PBEsol predicts that Co6ZrSiGe5 in P-6m2 has a density of states within about 0.4 eV of the Fermi level of 0.714 states/eV per atom.
r2SCAN predicts that MoTi₂C₂Si in P6̄m2 (remark: doubtful: the average over energy may be far from the value at the Fermi level itself, and can even change the other way) has a density of states within about 0.4 eV of the Fermi level of 0.407 states/eV per atom.
r2SCAN predicts that Sr₃FeN₃ in P6₃/m (remark: not the ground state) has a density of states within about 0.4 eV of the Fermi level of 0.235 states/eV per atom, a spin polarisation near the Fermi level of 29.77 % and a largest spin moment on one atom of 1.753 μB.
LDA (VWN) gives RbCuF₃ in Pm3̄m a density of states within about 0.4 eV of the Fermi level of 0.345 states/eV per atom.
rev-vdW-DF2 gives ordered ReSe₀.₅Te₁.₅ in Imm2 a density of states within about 0.4 eV of the Fermi level of 0.564 states/eV per atom.
LDA predicts that TaRuS₄ in P2₁/c (at 15 gigapascals) has a density of states within about 0.4 eV of the Fermi level of 0.457 states/eV per atom.
PBE gives rubidium-intercalated graphite (RbC₈) (+2.4% uniaxial deformation along [010], cell otherwise fixed) (remark: doubtful) a density of states within about 0.4 eV of the Fermi level of 0.191 states/eV per atom and an energy relative to the unstrained cell of 11.72 meV/atom.
r²SCAN+rVV10 gives Zr₃VS₈ in P2/m a density of states within about 0.4 eV of the Fermi level of 0.231 states/eV per atom, a spin polarisation near the Fermi level of 80.39 % and a largest spin moment on one atom of 1.233 μB.
PBEsol gives KFe2S6 in Fd-3m (at 8 GPa) (remark: not the ground state) a density of states within about 0.4 eV of the Fermi level of 0.769 states/eV per atom, a spin polarisation near the Fermi level of -26.25 % and a largest spin moment on one atom of 1.311 μB.
PBE gives NbMoAl₁₀ in R3̄ (-2% [0001] uniaxial strain) a density of states within about 0.4 eV of the Fermi level of 0.209 states/eV per atom.
PBEsol gives Mg14AlGa in Amm2 (+3% shear strain between [100] and [001]) a density of states within about 0.4 eV of the Fermi level of 0.388 states/eV per atom and a shear stress of 0.375 GPa.
LDA predicts that Mo₃ReS₄Te₄ in Pm (+2.4% (001) biaxial strain, out-of-plane dimension fixed) has a density of states within about 0.4 eV of the Fermi level of 0.403 states/eV per atom.
PBE gives LaFe4P12 in Im-3 (+1% biaxial strain in the (001) plane) (remark: doubtful) a density of states within about 0.4 eV of the Fermi level of 0.297 states/eV per atom.
PBEsol gives HfZr₂N₃ in C2/m (Immm ordering) a density of states within about 0.4 eV of the Fermi level of 0.311 states/eV per atom.
PBE gives HfMo₂N₃ in P6₃/mmc a density of states within about 0.4 eV of the Fermi level of 0.347 states/eV per atom.
PBEsol predicts that WMo₂N₃ in P3̄m1 (+1% [0001] uniaxial strain) has a density of states within about 0.4 eV of the Fermi level of 0.469 states/eV per atom, an energy relative to the unstrained cell of 2.067 meV/atom and a uniaxial stress, positive in tension of 6.352 GPa.
PBE predicts that InSb in Pmmn has a density of states within about 0.4 eV of the Fermi level of 0.565 states/eV per atom.
PBEsol gives W₄Mo₂Ir₃Ag₃ in Pm (-3% (001) biaxial strain, out-of-plane dimension fixed) a density of states within about 0.4 eV of the Fermi level of 0.585 states/eV per atom, an energy relative to the unstrained cell of 63.77 meV/atom and a mean in-plane stress, positive in tension of -24.03 GPa.
LDA predicts that Ti2HfO5 in Cm has a density of states within about 0.4 eV of the Fermi level of 0.348 states/eV per atom.
PBEsol gives W3Mo3Co7 in R3m (+3% uniaxial strain along [0001], other dimensions held) a density of states within about 0.4 eV of the Fermi level of 1.199 states/eV per atom, a spin polarisation near the Fermi level of -5.28 %, a largest spin moment on one atom of 0.955 μB, an energy relative to the unstrained cell of 18.25 meV/atom and a uniaxial stress, positive in tension of 15.37 GPa.
r2SCAN predicts that In₅Al₂N₅Sb₂ in R3m has a density of states within about 0.4 eV of the Fermi level of 0.166 states/eV per atom.
PBE gives MnFePtNi₅ in Immm a density of states within about 0.4 eV of the Fermi level of 0.821 states/eV per atom, a spin polarisation near the Fermi level of -27.32 %, a largest spin moment on one atom of 3.436 μB and an energy relative to the Amm2 order of 0.266 meV/atom.
LAK predicts that ZrFe₄Al₈ in I4/mmm (alternating spin-up and spin-down (101) planes) has a density of states within about 0.4 eV of the Fermi level of 0.598 states/eV per atom and a largest spin moment on one atom of 1.924 μB.
r2SCAN predicts that TaNb₂C₃ in P6̄m2 has a density of states within about 0.4 eV of the Fermi level of 0.407 states/eV per atom.